{"compound": "hydroxylated m-HfO2(001) (7.6 bridging OH/nm²) after adsorption of 1.9 HCl/nm²", "system": "1.05 nm² cell", "method": "r²SCAN+rVV10", "remark": "from a provisional projection", "pre-modification mean ICOHP of the back bonds to O that survive, at surface Hf that becomes bonded to 1 added Cl [eV]": -5.05, "mean ICOHP of the intact Hf–O back bonds after modification, for surface Hf bonded to 1 added Cl [eV]": -4.55}
{"compound": "amorphous oxide of In and Zn in the atomic ratio 1:1", "system": "H atom (neighbours Zn at 1.71 Å (which has 4 O), In at 2.09 Å (5 O); nearest O at 2.23 and 2.47 Å) with the most spin in its sphere at interstitial H (charge 0; as H on metal; nearest metals Zn at 1.7 Å, In at 2.1 Å, Zn at 2.4 Å, Zn at 2.9 Å and In at 3.0 Å)", "method": "LAK on r²SCAN geometries", "remark": "a learned potential made the glass; the structure isn't a minimum in HSE06; this form is never the stable one in HSE06", "spin-up minus spin-down s-electron count in the atomic PAW sphere [electrons]": 0.189}